First-principles data

ordered MgSn₀.₅Ge₀.₅O₃ (space group C2/m, no. 12) / SevenNet-l3i5 (machine-learned potential) (remark: without LO-TO splitting) / highest zone-center phonon 655 cm-1
SrH₂PbO₂BrCl (space group Cm, no. 8) / PBEsol (remark: without LO-TO splitting) / highest zone-center phonon 3615 cm-1
Ba₂IrCu (space group R3m, no. 160) / optB88-vdW (remark: without LO-TO splitting) / highest zone-center phonon 179 cm-1
TiAs (space group P-6m2, no. 187), -3% isotropic strain within the (0001) plane / HSE06 (remark: without LO-TO splitting) / highest zone-center phonon 272 cm-1
Ba₃Mg₂Cu₂Bi₄ (space group P-3m1, no. 164) / WC (remark: without LO-TO splitting) / highest zone-center phonon 236 cm-1
ordered Cs₀.₅Rb₀.₅NaTiO₃ (space group Amm2, no. 38), under uniaxial strain of +3.6% in the [100] direction / r²SCAN (remark: without LO-TO splitting) / highest zone-center phonon 817 cm-1
NbW2VC4 (space group Cmm2) / PET-OMat-S (machine-learned potential) (remark: without LO-TO splitting) / highest zone-center phonon 656 cm-1
Hf₃TiN₃ (space group R3m, no. 160) / SevenNet-0 (machine-learned potential) (remark: without LO-TO splitting) / highest zone-center phonon 565 cm-1
LaNiO₂ (space group P4/mmm, no. 123), -2.4% biaxial (001) strain at constant perpendicular cell length / PBEsol (remark: without LO-TO splitting) / highest zone-center phonon 639 cm-1
In3GaAl3Sb7 (space group R3m) / PET-MAD-S 1.6 (machine-learned potential) (remark: without LO-TO splitting) / highest zone-center phonon 318 cm-1
1T-SiTe2 (space group P-3m1), +2.4% biaxial strain in the (0001) plane, other dimensions held / LDA (remark: without LO-TO splitting) / highest zone-center phonon 309 cm-1
D022 TaAl₃, +1% isotropic strain within the (001) plane / MACE-MPA-0 (machine-learned potential) (remark: without LO-TO splitting) / highest zone-center phonon 345 cm-1